Computed values

Formula & Theory & Result \\
\hline
Σ3 [11̄0] tilt ATGB in fcc Cu with (331̄) and (1 1 13) terminating planes & r2SCAN & radius of the largest interstitial hole, to the nearest nucleus 1.92 Å \\
CCC on the (110) surface of molybdenum & rev-vdW-DF2 & net Bader charge on the adsorbate -1.90 e; work function change on adsorption (one adsorbate per 1.12 nm²) 0.16 eV; highest harmonic wavenumber of the adsorbate 1299 cm-1 \\